## columbite TiO$_2$, -1.5% biaxial strain in the (100) plane
GFN1-xTB (tight binding) results
remark: doubtful: the result may have an error that comes from the set-up or the analysis
CBM effective mass: 2.63 m₀
lab value: unstrained TiO2 (anatase, I41/amd): electron mass = 1 m_e (smallest effective mass, slightly oxygen-deficient)